Simulation summary

Task: estimate the PET-OMat, Reuss's bound at 300 K (on a structure that the potential relaxed and DFT didn't) result for orthorhombic Ti₂HfN (Cmmm, orthorhombic).
Answer: MLIP-predicted bulk modulus (Reuss average) at 300 K 135 GPa

Task: estimate the a learned potential, Reuss's bound at 300 K, on a structure that the potential relaxed and DFT didn't result for tetragonal Cu₄LiP₂ (P4₂/mnm, tetragonal).
Answer: MLIP-predicted bulk modulus (Reuss average) at 300 K 95.2 GPa

Task: estimate the PET-OMat, Reuss's bound at 300 K, on a structure that the potential relaxed and DFT didn't result for TbW2Si2C (P4/mmm).
Answer: MLIP-predicted bulk modulus (Reuss average) at 300 K 165.5 GPa

Task: estimate the PET-OMat, Reuss's bound at 300 K, on a structure that the potential relaxed and DFT didn't result for tetragonal Ru₂YSi₂ (I4/mmm, tetragonal).
Answer: MLIP-predicted bulk modulus (Reuss average) at 300 K 146.2 GPa

Task: estimate the a learned potential, Reuss's bound at 300 K, on a structure that the potential relaxed and DFT didn't result for cubic Ru₂LuSb (Fm3̄m, cubic).
Answer: MLIP-predicted bulk modulus (Reuss average) at 300 K 180.5 GPa

Task: estimate the PET-OMat, Reuss's bound at 300 K (on a structure that the potential relaxed and DFT didn't) result for hexagonal NiDy₂As₂ (P6₃/mmc, hexagonal).
Answer: MLIP-predicted bulk modulus (Reuss average) at 300 K 90 GPa

Experiment gives MgKF3 (Pm-3m) a bulk modulus of 75 GPa (cubic perovskite, adiabatic).
Task: estimate the a learned potential, Reuss's bound at 300 K, on a structure that the potential relaxed and DFT didn't result for parascandolaite (MgKF₃).
Answer: MLIP-predicted bulk modulus (Reuss average) at 300 K 74.4 GPa

Task: estimate the PET-OMAD, Reuss's bound at 300 K (on a structure that the potential relaxed and DFT didn't) result for cubic MgCa₃ (Pm3̄m, cubic).
Answer: MLIP-predicted bulk modulus (Reuss average) at 300 K 19 GPa

Task: estimate the a learned potential, Reuss's bound at 300 K, on a structure that the potential relaxed and DFT didn't result for tetragonal CuNaSe (P4/nmm, tetragonal).
Answer: MLIP-predicted bulk modulus (Reuss average) at 300 K 41.3 GPa

Task: estimate the a learned potential, Reuss's bound at 300 K, on a structure that the potential relaxed and DFT didn't result for orthorhombic PbSrBa (Pnma, orthorhombic).
Answer: MLIP-predicted bulk modulus (Reuss average) at 300 K 25.4 GPa

Q: What does PET-OMAD, Reuss's bound at 300 K (on a structure that the potential relaxed and DFT didn't) give for tetragonal Sn₂PtOsNb₂ (P4̄m2, tetragonal)?
A: The MLIP-predicted bulk modulus (Reuss average) at 300 K is 161 GPa.

Task: estimate the PET-OMat, Reuss's bound at 300 K (on a structure that the potential relaxed and DFT didn't) result for cubic Bi₆NdSr (Fm3̄m, cubic).
Answer: MLIP-predicted bulk modulus (Reuss average) at 300 K 40 GPa